Simulation summary

When Er$_{5}$Si$_{3}$/SiGe (100) is calculated with r²SCAN, the interface energy per unit area is 0.258 J m-2.

When Ti/AlSb (001) is calculated with r²SCAN, the interface energy per unit area is 0.115 J m-2.